DFT results

r2SCAN gives Cu3PdSr4 [Pmm2, #25] a states at the Fermi level of 0.45 per eV per atom.
r2SCAN predicts that CoY3 [Pnma, #62] has a states at the Fermi level of 0.98 per eV per atom.
r2SCAN gives Ag5LaSe4 [Immm, #71] a states at the Fermi level of 0.003 per eV per atom.
r2SCAN+rVV10 predicts that AuSiTe [Pnma, #62] has a states at the Fermi level of 0.19 per eV per atom.
r2SCAN predicts that SnRuY [P4/nmm, #129] has a states at the Fermi level of 0.65 per eV per atom.
r2SCAN predicts that AlGaIrCo [F-43m, #216] has a states at the Fermi level of 0.23 per eV per atom.
r2SCAN predicts that La2Mn3Ge5 [Ibam] has a states at the Fermi level of 0.45 per eV per atom.
r2SCAN gives Pd4Ca3As4 [Pmmm, #47] a states at the Fermi level of 0.34 per eV per atom.
r2SCAN predicts that La3Fe13B2 [P6/mmm] has a states at the Fermi level of 0.61 per eV per atom.
r2SCAN gives ZnCuNiBa [R3m, #160] a states at the Fermi level of 0.51 per eV per atom.
r2SCAN predicts that Pd8BiSe2 [P-1] has a states at the Fermi level of 0.45 per eV per atom.
r2SCAN gives W2Rh9Cu [P4/mmm] a states at the Fermi level of 0.60 per eV per atom.
r2SCAN predicts that NbCoIrAl [F-43m] has a states at the Fermi level of 0.050 per eV per atom.
r2SCAN gives MoVTi2 [F-43m, #216] a states at the Fermi level of 1.19 per eV per atom.
r2SCAN predicts that ZrMnSi [P-62m] has a states at the Fermi level of 0.40 per eV per atom.
r2SCAN predicts that TiY2Si2 [P4/mbm, #127] has a states at the Fermi level of 0.44 per eV per atom.